First-principles data

Compound	Space group	Case	experimental value	Functional	Remark	Result
ZrVN2	P4/mmm	+2.25% uniaxial strain along [110], other dimensions held	-	PBE	-	density of states within about 0.2 eV of the Fermi level 0.735 states/eV per atom; mean Fermi velocity 3.823 10⁵ m/s; spin polarisation near the Fermi level 44.83 %; largest spin moment on one atom 1.112 μB
Hf₂VCN₂	P3m1, no. 156	at the lattice parameters of Ti₂VCN₂	-	PBEsol	-	density of states within about 0.2 eV of the Fermi level 0.340 states/eV per atom
CoVS4	Cmmm	-	-	PBEsol	-	density of states within about 0.2 eV of the Fermi level 0.627 states/eV per atom
vanadium dioxide(R)	-	uniaxial [001] strain of +1%	-	PBEsol	-	density of states within about 0.2 eV of the Fermi level 0.502 states/eV per atom; spin polarisation near the Fermi level 92.33 %; largest spin moment on one atom 1.011 μB; energy relative to the unstrained cell 1.026 meV/atom; uniaxial stress, positive in tension 3.492 GPa
LiAg₂Pb	Fm3̄m, no. 225	at the lattice parameters of LiAg₂Sn	-	r2SCAN	-	density of states within about 0.2 eV of the Fermi level 0.221 states/eV per atom; mean Fermi velocity 11.88 10⁵ m/s
Fe₆CoNi	P4/mmm, no. 123	-	-	WC	-	density of states within about 0.2 eV of the Fermi level 0.872 states/eV per atom; spin polarisation near the Fermi level -33.79 %; largest spin moment on one atom 2.577 μB
Ta₃Si₄As₂	C222, no. 21	-	-	PBEsol	-	density of states within about 0.2 eV of the Fermi level 0.366 states/eV per atom
LaIr₃Ge₂	P6/mmm, no. 191	-	-	PBE	-	density of states within about 0.2 eV of the Fermi level 0.341 states/eV per atom
VPtSSe₃	P3m1, no. 156	strained +4.5% in shear between [11̄00] and [0001]	-	r²SCAN+D3(BJ)-ATM	-	density of states within about 0.2 eV of the Fermi level 0.456 states/eV per atom; spin polarisation near the Fermi level 75.42 %; largest spin moment on one atom 1.462 μB
SrPd₂As₂	P4/nmm, no. 129	-	-	PBEsol	-	density of states within about 0.2 eV of the Fermi level 0.487 states/eV per atom
SbGa₂AlN₄	P4̄2m, no. 111	-	-	PBEsol	-	density of states within about 0.2 eV of the Fermi level 0.277 states/eV per atom
InBiS2	P3m1	on the lattice of AuBiS2	-	PBE	-	density of states within about 0.2 eV of the Fermi level 0.378 states/eV per atom; mean Fermi velocity 3.634 10⁵ m/s
W₄Mo₃	Fmm2, no. 42	uniaxial [010] strain of +2%	-	vdW-DF	-	density of states within about 0.2 eV of the Fermi level 0.526 states/eV per atom
δ-titanium nitride	-	uniaxial [001] strain of +0.5%	-	LDA	-	density of states within about 0.2 eV of the Fermi level 0.399 states/eV per atom; mean Fermi velocity 7.337 10⁵ m/s; energy relative to the unstrained cell 0.466 meV/atom; uniaxial stress, positive in tension 2.944 GPa
MnFeAlSb	P2₁, no. 4	uniaxial [001] strain of +3%	-	PBE	-	density of states within about 0.2 eV of the Fermi level 0.794 states/eV per atom; spin polarisation near the Fermi level -47.00 %; largest spin moment on one atom 2.492 μB; energy relative to the unstrained cell 5.668 meV/atom; uniaxial stress, positive in tension 3.910 GPa
Li2ScTa	Pmm2	-0.75% uniaxial strain along [100]	-	PBEsol	doubtful: the average over energy may be far from the value at the Fermi level itself, and can even change the other way	density of states within about 0.2 eV of the Fermi level 0.808 states/eV per atom
zirconium nitride	F4̄3m, no. 216	at the lattice parameters of NbN	-	PW91	-	density of states within about 0.2 eV of the Fermi level 0.323 states/eV per atom; mean Fermi velocity 6.977 10⁵ m/s
Ni2AsSb	P-6m2	at 8 GPa	-	PBEsol	-	density of states within about 0.2 eV of the Fermi level 0.499 states/eV per atom; mean Fermi velocity 5.956 10⁵ m/s
TaNb2CN2	C2	+3.6% biaxial strain in the (100) plane, other dimensions held	-	LDA	doubtful: the k-mesh, or the interpolation on it, may be too coarse	density of states within about 0.2 eV of the Fermi level 0.469 states/eV per atom
MoPBr	P6̄m2, no. 187	-	-	LDA (VWN)	-	density of states within about 0.2 eV of the Fermi level 0.867 states/eV per atom
SnSeTe	P3m1, no. 156	at the lattice parameters of PtSeTe	-	PBE+D3(BJ)	-	density of states within about 0.2 eV of the Fermi level 0.375 states/eV per atom; mean Fermi velocity 9.744 10⁵ m/s
hcp samarium	-	-	Sm (phase not stated): ordered moment = 0.15 μB (for Sm, cubic sites, total moment (4f plus conduction), form factor extrapolated to zero angle, neutron diffraction)	PBEsol	-	density of states within about 0.2 eV of the Fermi level 7.880 states/eV per atom; mean Fermi velocity 0.661 10⁵ m/s; spin polarisation near the Fermi level 82.51 %; largest spin moment on one atom 5.701 μB
face-centered cubic copper	-	-	-	r2SCAN	-	density of states within about 0.2 eV of the Fermi level 0.285 states/eV per atom; mean Fermi velocity 11.41 10⁵ m/s
ZrGa2-type TiAl₂	-	(001) biaxial strain, ε = +0.75%	-	PBE	-	density of states within about 0.2 eV of the Fermi level 0.445 states/eV per atom; energy relative to the unstrained cell 1.248 meV/atom; mean in-plane stress, positive in tension 1.579 GPa